DFT results

r²SCAN+rVV10 with HSE06 band edges gives tetragonal MnO₂ (100)/α-Mg₃Sb₂ (10-11) a VBO (MnO₂ − Mg₃Sb₂) of -1.40 eV and a CBO (MnO₂ − Mg₃Sb₂) of -0.14 eV.
r²SCAN+rVV10 predicts that I4/mcm CuAl2(110) on P63/mmc Ti2InN(0001) has an ideal work of separation of 3.67 J m⁻², a shortest distance across the interface of 2.61 Å and a work function of CuAl₂ minus that of Ti₂InN of -0.44 eV.
r²SCAN+rVV10 predicts that I-42d AgAlS2(110) on F-43m ZnS(110) has a work of separation W_sep of 0.50 J m⁻², a minimum film–substrate interatomic distance of 2.35 Å and a potential energy step across the interfacial dipole layer of 0.33 eV.
r²SCAN with HSE06 band edges gives IrGa on 4H-SiC (0001) (remark: this method failed its lab check) an n-type Schottky barrier height of 1.44 eV and a p-type Schottky barrier height of 1.69 eV.
HSE06 with spin–orbit coupling predicts that In0.1875Ga0.8125N/In0.3125Al0.6875N on ZnO(0001) has a CBO (In₀.₃₁₂₅Al₀.₆₈₇₅N − In₀.₁₈₇₅Ga₀.₈₁₂₅N) of 0.389 eV, a computed band gap of In₀.₁₈₇₅Ga₀.₈₁₂₅N of 2.402 eV and a computed band gap of In₀.₃₁₂₅Al₀.₆₈₇₅N of 2.947 eV.
r²SCAN+rVV10 gives the Pd (111)–ZnTiO₃ (10−14) interface (remark: this method failed a lab check: a work of adhesion's change between two substrates) an ideal work of separation of 1.30 J m⁻², a work of adhesion (capped at twice the metal surface energy) of 1.30 J m⁻² and a θc of 108 °.
r²SCAN+rVV10 with HSE06 band edges predicts that P63/mmc Lu(0001) on P21/c ZrO2(110) (remark: this method failed a lab check: a barrier's change between two metals on one substrate) has an n-type Schottky barrier height of 0.63 eV and a p-type Schottky barrier height of 4.58 eV.
r²SCAN+rVV10 predicts that the cubic CaS (100)/SiO₂ (001) [P4₁2₁2] interface has a shortest distance across the interface of 2.11 Å.
r²SCAN+rVV10 predicts that the hexagonal C (0001)/tetragonal TaTe₄ (100) interface has an ideal work of separation of 0.27 J m⁻², a shortest distance across the interface of 3.54 Å and a work function of C minus that of TaTe₄ of -0.49 eV.
r²SCAN+rVV10 with HSE06 band edges gives tetragonal MnF₂ (100)/cubic BaTe (100) a VBO (MnF₂ − BaTe) of -1.54 eV and a CBO (MnF₂ − BaTe) of 1.24 eV.
r²SCAN+rVV10 predicts that the rhombohedral KPrTe₂ (0001)/cubic ZrO₂ (111) interface has an ideal work of separation of 0.22 J m⁻², a shortest distance across the interface of 2.87 Å and a dipole potential step across the interface of -0.63 eV.
dielectric-dependent PBE0 predicts that a-Zn₀.₉Y₀.₁O₁.₀₅/InAlAs₂ (remark: a learned potential made the glass; this method failed its lab check) has a computed gate dielectric bandgap of 3.213 eV.